compound & system & method & remark & result \\
\hline
α-quartz SiO$_{2}$(0001) surface with a geminal silanol density of 9.7 nm⁻² & ordered monolayer of the aminosilane C10H17NSi (O-H* + R-SiMe2(NMe2) → O-SiMe2R* + HNMe2, R = phenyl) & optB88-vdW on rev-vdW-DF2 geometries & not checked against measurements; a small difference, which magnifies errors & grafting energy per additional molecule between grafting densities of 1.95 and 2.44 nm⁻² (negative = favourable) -0.7 eV \\
clean Cu(111) & inhibitor layer of butylamine (bound by BuNH2 → C4H10N* + ½ H2), 1.48 nm² surface unit cell & RPBE//r2SCAN+rVV10 & r2SCAN+rVV10 missed its lab check on layers' densities and losses & reaction energy per additional molecule on increasing the coverage from 0 to 0.7 nm⁻² 0.94 eV; reaction energy per additional molecule on increasing the coverage from 0.7 to 1.3 nm⁻² 0.95 eV; reaction energy per additional molecule on increasing the coverage from 1.3 to 2 nm⁻² 0.98 eV; reaction energy per additional molecule on increasing the coverage from 2 to 2.7 nm⁻² 0.98 eV; reaction energy per additional molecule on increasing the coverage from 2.7 to 3.4 nm⁻² 1.44 eV; reaction energy per additional molecule on increasing the coverage from 3.4 to 4 nm⁻² 1.44 eV \\